OH-terminated monoclinic HfO2(001) (7.6 bridging OH nm⁻²), band of the O-H stretch of OH bonded to two Hf (4 modes per cell), cell area 1.1 nm² / r²SCAN+rVV10 / mean length of the stretching bonds: 0.961 Å / Cartesian force constant between the bond's two atoms (along the bond): 49.6 eV/Å²
4H-SiC(0001) with each surface Si atom singly terminated by hydrogen, band of the antisymmetric C-H stretch of CH3 bonded to N (the 3rd highest in wavenumber of 3 such; 6 modes per cell) at the reacting site after the step Si-H* + Hf(NMe2)4 → Si-Hf(NMe2)3* + HNMe2, cell area 1.0 nm² / rev-vdW-DF2 (remark: the product may have lower forms) / mean length of the stretching bonds: 1.110 Å